{"formula": "clean Si(001)-2×1, calculated in a cell of four dimers", "case": "neutral S atom on Si's site, surface cell area 1.18 nm²", "xc": "r2SCAN+rVV10", "remark": "this method missed its lab check; includes a rearrangement of the surface", "E(layer 4, between dimer rows) − E(layer 9) [eV]": -0.30, "segregation energy from the ninth to the fourth atomic layer (under a dimer row), negative if favourable [eV]": -1.88}
{"formula": "InN (space group P63mc) with 2.78% Te occupancy of the N sites (8.9×10²⁰ Te atoms per cm³)", "case": "non-SOC calculation, ordered array of neutral impurities, host at its undoped r2SCAN lattice constants", "xc": "LAK on r2SCAN geometries", "remark": "not checked against measurements", "zone-folding-corrected Fermi velocity ratio vF(doped)/vF(undoped band)": 1, "retained spectral weight (unfolded band, Fermi surface) [%]": 94, "Te contribution to the band at the Fermi level [%]": 1.2, "band weight on replaced host atom (undoped, at FS) [%]": 1.6}
{"formula": "AlN", "case": "aluminum vacancy neighboring scandium at the aluminum position, charge -2, spin 1/2, about C1 symmetry, nucleus: Al with 4 N at 1.88 to 1.90 Å, 4.6 Å from the atom with the most spin", "xc": "HSE06", "²⁷Al CQ [MHz]": 2.16, "EFG asymmetry parameter η": 0.20, "spin density integrated over the atom's Voronoi cell [electrons]": 0.004, "integrated s spin density inside the atomic PAW sphere [electrons]": 0.001, "atomic p spin population ρp (PAW sphere) [electrons]": 0.002, "d contribution to the site's PAW-sphere spin magnetisation [electrons]": 0.001}
{"formula": "monoclinic ZrO2", "sg": "P2_1/c", "case": "fluorine interstitial neighboring niobium at the zirconium position, charge -1, spin 1/2, about C1 symmetry, nucleus: O with 3 Zr at 2.16 to 2.26 Å and 1 Nb at 2.19 Å, 2.19 Å from the atom with the most spin", "xc": "r2SCAN on HSE06 geometries", "remark": "in a test radical the isotropic part was over 25% off the all-electron value", "¹⁷O isotropic hyperfine coupling constant [MHz]": -2.56, "¹⁷O anisotropic HFCC A_aniso (A∥ = A_iso + 2A_aniso) [MHz]": -3.58}
{"formula": "amorphous Ga-Zn mixed oxide with a molar Ga-to-Zn ratio of 1:2", "case": "O atom (neighbours Zn at 1.94 Å (which has 3 O), Ga at 1.95 Å (4 O), Zn at 2.02 Å (4 O), Zn at 2.14 Å (5 O); 3.47 Å from the defect) at an O vacancy (charge +2; the missing O was bonded to 1 Ga and 3 Zn; nearest metals Zn at 2.3 Å, Zn at 2.4 Å, Zn at 2.7 Å, Ga at 3.0 Å and Ga at 3.5 Å)", "xc": "r²SCAN", "remark": "not checked against measurements; a learned potential made the glass; without the cell's charged background, about 0.2 eV higher per unit of positive charge; with the core hole its sign may differ", "O 1s binding energy shift without final-state effects, relative to the O average in the defect-free film [eV]": 0.65, "O 1s binding energy shift without final-state effects, relative to the same atom in the absence of the defect [eV]": 0.43}
{"formula": "elementary step CH3C(C)NC(CH2)NC(CH2)CH2* → CH3C(C)NCCH2* + CH2C(CH2)N* over Al/Cu-terminated η2-CuAl(001) with lattice axes ordered b < c < a", "xc": "optB88-vdW//rev-vdW-DF2", "remark": "the same calculation in rev-vdW-DF2 missed its lab check", "Ea from the adsorbed reactant [eV]": 1.16}
{"formula": "Si", "case": "zinc substitutional neighboring a platinum substitutional, charge -1, spin 1/2, about Cs symmetry, nucleus: Si with 3 Si at 2.33 to 2.35 Å and 1 Zn at 2.35 Å, 3.9 Å from the atom with the most spin", "xc": "DD-PBE0 on HSE06 geometries", "remark": "sensitive to the k-mesh; rough, as it's sensitive to the k-mesh; the isotropic part lacks core polarization", "Fermi-contact hyperfine coupling a for silicon-29 [MHz]": -51.5, "axial spin-dipolar term b of the ²⁹Si A-tensor (A∥ = a_iso + 2b) [MHz]": -7.45}
{"formula": "Al(C2H5)Cp adsorbed on Al-terminated NiAl(100)", "xc": "rev-vdW-DF2", "remark": "this method missed its lab check; an adsorbate's ring lies on the surface, and has nearly left its metal", "reaction energy of formation from solid aluminum, gaseous CH4 and gaseous H2 [eV]": 4.98}
{"formula": "rutile TiO2 supercell (16 formula units) with 1 Zn and 2 Ta substituting for Ti atoms", "case": "space group Cm, lowest-energy configuration sampled, fully relaxed at zero pressure, a ≤ b in the parent rutile frame", "xc": "GGA-PBEsol", "remark": "not checked against measurements; the rutile cell can't hold a distortion that may lower it; functionals disagree on how polar it is; the cell is polar, so this may be a frozen ferroelectric's response; undoped rutile TiO2 comes out much too soft; includes local shifts around the defects", "ionic contribution to the polarization based on formal charges [μC/cm²]": 6.9}
{"formula": "BN", "sg": "F-43m", "case": "O on N's site next to interstitial H, charge +1, spin 1/2, about C3v symmetry, nucleus: B with 4 N at 1.54 to 1.57 Å, 3.32 Å from the atom with the most spin, mean of 3 alike", "xc": "HSE06", "remark": "this charge is never the stable one; in a test radical the isotropic part was over 25% off the all-electron value", "isotropic hyperfine parameter a for ¹¹B [MHz]": 14.6, "dipolar hyperfine coupling T of ¹¹B (A∥ = a_iso + 2T) [MHz]": 1.89}
{"formula": "Te-I", "case": "phosphorus interstitial", "xc": "HSE06", "remark": "an unsure finite-size correction; a lower state may be missing; a charge may not be stable; unreliable, as a larger cell changes the relaxation energy greatly; this method missed its lab check on levels", "Franck–Condon shift for hole capture at charge 0 [eV]": 0.33, "mean phonon energy ħω for hole capture at q = 0 [meV]": 8}
{"formula": "HF attack on a MoO2(OH)-OMoO2OH cluster representing MoO3 with Mo–O bond rupture in aqueous medium", "case": "microsolvated by 3 extra waters, 1 mol/L etchant, metal binds the entering ligand first", "xc": "LC-ωPBE-D3(BJ)/SMD//B3LYP-D4", "remark": "this method missed its lab check; the metal has fewer neighbors than in many solids, so may react far more easily than its film; the metal may hold too few waters; ωB97M-V's barriers on metals are below measured ones; forms with a further bridge, which can be much lower, were left out", "ΔG‡(25 °C, largest rise from reactants or any earlier minimum) [kJ/mol]": 38.2, "decadic logarithm of the Eyring–Polanyi rate per bond in s⁻¹ at 25 °C with etchant at 1 mol dm⁻³": 6.1}
{"formula": "TaN", "sg": "P-6m2", "case": "argon interstitial, Ar replaces N and the displaced N goes off-lattice (lowest-energy site), 6 Ta/4 N neighbours, vs. Ar gas", "xc": "PBEsol on rescaled r2SCAN geometries", "remark": "not checked against measurements; the small cell strains the interstitial, raising its energy; a lower, broken-up form of the interstitial isn't counted", "energy of solution ΔE_sol (ZPE not included) [eV]": 16.47, "energy of dissolution (r2SCAN ZPVE included) [eV]": 16.54}
{"formula": "bilayer of GaSe-type Ga2SSe (Se-Ga-Ga-S from the bottom) on PtSe2 in AbC BccB stacking", "case": "anion positions in capital letters, lowest plane first, strained to remove the lattice mismatch", "xc": "HSE06 on r2SCAN+rVV10 geometries", "remark": "not checked against measurements", "valence band edge vs. the vacuum level above the top surface (at 0.21 of the way along Γ→K) [eV]": -6.124, "contribution of layer 1 from the bottom to the valence band maximum [%]": 59, "contribution of layer 2 from the bottom to the valence band maximum [%]": 41, "conduction-band minimum E_CBM at fractional position 0.44 along Γ→M, with the vacuum level above set to zero [eV]": -4.254, "CBM weight on layer 1 from the bottom [%]": 96, "CBM weight on layer 2 from the bottom [%]": 4}
{"formula": "amorphous In-Ga-Zn-O (In:Ga:Zn = 2:1:3)", "case": "In atom (neighbours O at 2.07, 2.07, 2.12, 2.13 and 2.19 Å; nearest metal Zn at 2.92 Å; 2.51 Å from the defect) at interstitial H (charge +1; as a hydroxyl; nearest metals Ga at 2.5 Å, In at 2.5 Å, Ga at 2.8 Å, Zn at 2.9 Å and In at 2.9 Å)", "xc": "LAK ΔSCF on r2SCAN geometries", "remark": "not checked against measurements; a learned potential made the glass; without the cell's charged background, about 0.2 eV higher per unit of positive charge", "indium 3d core-level binding energy minus its mean value in the film without defects [eV]": 0.10}
{"formula": "amorphous InGaZnO4 capped with amorphous SiO2", "case": "O atom (bonded to 1 H at 0.99 Å, 2 Zn at 2.00 to 2.09 Å and 1 In at 2.21 Å; bonded to the added H; 3.4 Å into the amorphous InGaZnO4 from the interface) at interstitial H (charge +1; 2.5 Å into the amorphous InGaZnO4 from the interface) in a stack", "xc": "r2SCAN ΔSCF on HSE06 geometries", "remark": "atoms' shifts narrowly missed their lab check; one small model of the interface", "O 1s core-level shift with respect to the mean binding energy in the interior of a-InGaZnO4 without the defect [eV]": 1.67}